DFT results

formula, symmetry, case, method, remark, result
AgCu15Al4, "P4/mmm, No. 123", "point defect Cd_Al (site 1 of 2), dopant: Cd, 12.5%", MS-B86bl, -, N(E) within ~0.4 eV of EF 0.291 states/eV per atom
PbSnS2, "P1, No. 1", "point defect P_S (site 2 of 6), 1 out of 12", HSE, doubtful: this method may have relaxed the cell to another structure than the given one, calculated HOMO-LUMO energy gap ΔEHL 0.000 eV
CdHgZn2S3Se, Cm, -, HSE, -, θD from the mean sound velocity 242.0 K
rocksaline MgMoN2, -, "point defect Zn_Mo, 1 out of 8", vdW-DF-cx, doubtful, net magnetic moment of the simulation cell (spin only) 0.349 μ_B; largest single-site spin moment (m_max) 0.078 μ_B
SnH2F2, "P2_1, No. 4", "freestanding sheet, layer count 2", r²SCAN-L, -, hole conductivity effective mass (directional harmonic mean) 2.345 m0
TaCuZn2(110), "P4/mmm, No. 123", 3.9 Å thick, MACE-MPA-0 (machine-learned potential), -, γ_surf 1.5 J/m²
MgSc2B6, P6/mmm, "(10-10) surface, 18.6 Å film", WC, -, work function 3.5 eV
MoIr2, -, "(001) film, about 11 Å thick ({0001} on the underlying hexagonal axes), with Rh for the outermost Ir", vdW-DF2, -, N(E) within ~0.2 eV of EF 1.004 states/eV per atom
Cu3Nb2O8, "P-1, no. 2", "substitutional boron impurity at the copper site (site 1 of 2), 1 in 6", r²SCAN, not the ground state, substitutional energy -2.9 eV
Sc4CTeS, "Imma, No. 74", -, MACE-MPA-0 (machine-learned potential), -, bulk modulus B0 47 GPa
ScTiCo2(110), "P4/mmm, No. 123", 6.3 Å thick, GGA-PBEsol, -, work function 4.0 eV
Ba3SiO, "Imma, No. 74", "point defect P_O, 1 out of 6", r²SCAN, -, substitutional energy 4.5 eV